Computed values

compound, symmetry, system, method, remark, result
eulytine (Bi4Si3O12), -, "W_Bi, site fraction 1/8", r2SCAN-L, -, total magnetization of the cell 3 Bohr magnetons; largest single-site spin moment (m_max) 2.251 Bohr magnetons
Cd6STe5, C222, "Vac_Cd× (next to 4 Te), calculated in a cell of 24 atoms", DFT-PBEsol, doubtful: it relaxed to a cell whose proportions differ from the given one's by over 8%, total magnetization of the cell 1.17 Bohr magnetons; largest single-site spin moment (m_max) 0.116 Bohr magnetons
stannite Cu2CdGeSe4, I-42m, "Mo substituting for Ge, 1 in 5", DFT (LDA), -, total magnetization of the cell 1.926 Bohr magnetons; largest single-site spin moment (m_max) 1.378 Bohr magnetons
LuBiO3, Pnma, "Ti_Bi, Ti doping level: 25%", DFT-r2SCAN, -, total magnetization of the cell 1 Bohr magnetons; largest single-site spin moment (m_max) 0.143 Bohr magnetons
Ru2Ni3Cu2, R3m, "Ag_Cu (next to 6 Cu and 6 Ni), Ag doping level: 25%", DFT-PBEsol, doubtful, total magnetization of the cell 1.988 Bohr magnetons
MgSc6SnN8, P-42m, "Bi_Sn, site fraction 1/4", r2SCAN+D3(BJ)-ATM, -, total magnetization of the cell 1 Bohr magnetons; largest single-site spin moment (m_max) 0.170 Bohr magnetons
PdFeCl4, I-4, "Vac_Cl×, calculated in a cell of 24 atoms", DFT-PBEsol, -, total magnetization of the cell 17 Bohr magnetons; largest single-site spin moment (m_max) 3.422 Bohr magnetons
Mg3Cd3S4Te2, P3m1, "Bi_Te (next to 1 Cd and 3 Mg), site fraction 1/8", AK13, "doubtful: the moment doesn't fit the electron count, so bands are partly filled on this k-mesh", total magnetization of the cell 0.833 Bohr magnetons; largest single-site spin moment (m_max) 0.347 Bohr magnetons
YHBrI, P-6m2, "neutral I vacancy, 32-atom cell", r2SCAN+D3(BJ), -, total magnetization of the cell 1.002 Bohr magnetons; largest single-site spin moment (m_max) 0.144 Bohr magnetons
BaPd2S4, P21/m, "Sb substituting for S (next to 1 S), 1 in 16", GAM, -, total magnetization of the cell 1 Bohr magnetons; largest single-site spin moment (m_max) 0.249 Bohr magnetons
Na4MgSi2Se6, C2, "Mg_Na× (site 3 of 4), calculated in a cell of 26 atoms", TASK, -, total magnetization of the cell 0.994 Bohr magnetons; largest single-site spin moment (m_max) 0.097 Bohr magnetons
LiMgFeO3, C2, "Sn_Fe, site fraction 1/8", r2SCAN+rVV10, -, total magnetization of the cell 4.004 Bohr magnetons; largest single-site spin moment (m_max) 4.007 Bohr magnetons
Sr2SnO4, P42/ncm, "Na substituting for Sn, 1 in 4", DFT-r2SCAN, -, total magnetization of the cell 3 Bohr magnetons; largest single-site spin moment (m_max) 0.771 Bohr magnetons
LuAlO3, Imma, "Li_i×, calculated in a cell of 40 atoms", optB88-vdW, -, total magnetization of the cell 1 Bohr magnetons; largest single-site spin moment (m_max) 0.224 Bohr magnetons
cotunnite (PbCl2), -, "Tl_Pb, site fraction 1/8", DFT (LDA), "doubtful: the moment doesn't fit the electron count, so bands are partly filled on this k-mesh", total magnetization of the cell 0.806 Bohr magnetons; largest single-site spin moment (m_max) 0.223 Bohr magnetons
GaS, R-3m, "Co_Ga, site fraction 1/14", DFT (LDA), -, total magnetization of the cell 2 Bohr magnetons; largest single-site spin moment (m_max) 1.667 Bohr magnetons
Mg2SiO4, P-3m1, "Ta_Mg (site 1 of 2), site fraction 1/8", DFT-PBEsol, -, total magnetization of the cell 2.932 Bohr magnetons
CuMoO4-III, P-1, "Co_Cu, site fraction 1/4", AM05, "not the ground state; doubtful: the moment doesn't fit the electron count, so bands are partly filled on this k-mesh", total magnetization of the cell 3.071 Bohr magnetons; largest single-site spin moment (m_max) 2.514 Bohr magnetons
Ga2Al2PAs3, Pmm2, "neutral H interstitial, 32-atom cell", DFT-r2SCAN, -, total magnetization of the cell 0.989 Bohr magnetons; largest single-site spin moment (m_max) 0.082 Bohr magnetons
MgCd2Zn3Te6, Pmm2, "neutral Zn vacancy (site 2 of 3), 24-atom cell", AK13, doubtful, total magnetization of the cell 1.927 Bohr magnetons
CaMn2Bi2, P-3m1, "Ga_Mn, site fraction 1/12", DFT-HSE06, -, total magnetization of the cell 6 Bohr magnetons; largest single-site spin moment (m_max) 4.674 Bohr magnetons
YTlSSe, P63mc, "P_Se, site fraction 1/8", r2SCAN+rVV10, "doubtful: the moment doesn't fit the electron count, so bands are partly filled on this k-mesh", total magnetization of the cell 0.560 Bohr magnetons; largest single-site spin moment (m_max) 0.187 Bohr magnetons
ordered In0.25Ga0.75S, R3m, "Sn_Ga (site 1 of 3), site fraction 1/12", PBEsol+D3, "doubtful: the moment doesn't fit the electron count, so bands are partly filled on this k-mesh", total magnetization of the cell 0.697 Bohr magnetons; largest single-site spin moment (m_max) 0.142 Bohr magnetons
RbScIn2Cl6, R3, "Vac_In× (site 2 of 2), calculated in a cell of 30 atoms", DFT-PBEsol, -, total magnetization of the cell 1 Bohr magnetons; largest single-site spin moment (m_max) 0.338 Bohr magnetons
TiS2, I41/amd, "Gd_Ti, site fraction 1/8", MS-B86bl, doubtful, total magnetization of the cell 6.64 Bohr magnetons; largest single-site spin moment (m_max) 6.802 Bohr magnetons
Ba3SSe2, C2/c, "Sb_S, site fraction 1/6", DFT-r2SCAN, -, total magnetization of the cell 1 Bohr magnetons
BaAl4Se7, Pc, "Vac_Al× (site 1 of 4), calculated in a cell of 24 atoms", DFT-PBEsol, -, total magnetization of the cell 1 Bohr magnetons; largest single-site spin moment (m_max) 0.233 Bohr magnetons
AgBC4N4, P-43m, "W_Ag, site fraction 1/4", DFT-r2SCAN, -, total magnetization of the cell 1 Bohr magnetons; largest single-site spin moment (m_max) 0.144 Bohr magnetons
MnBiNbO5, P1, "Pb substituting for Bi, 1 in 4", WC, -, total magnetization of the cell 1 Bohr magnetons; largest single-site spin moment (m_max) 4.499 Bohr magnetons
TeBr4, P-1, "neutral Li interstitial, 30-atom cell", PBEsol+D3(BJ), -, total magnetization of the cell 1 Bohr magnetons; largest single-site spin moment (m_max) 0.279 Bohr magnetons
Mg4HfSnO8, F-43m, "Sb_Sn, site fraction 1/4", MS-PBEl, -, total magnetization of the cell 0.926 Bohr magnetons; largest single-site spin moment (m_max) 0.153 Bohr magnetons
Fe3PtN, Pm-3m, "C substituting for N, 25% C", DFT-HSE06, -, total magnetization of the cell 37.22 Bohr magnetons; largest single-site spin moment (m_max) 3.028 Bohr magnetons